{"formula": "rhombohedral CrFe₁₁Si₄", "sg": "No. 166", "xc": "DFT-r2SCAN", "average volume per atom [Å^3/atom]": 11.1}
{"formula": "orthorhombic ZnInAsTe", "sg": "No. 24", "xc": "r²SCAN+rVV10", "average volume per atom [Å^3/atom]": 28.1}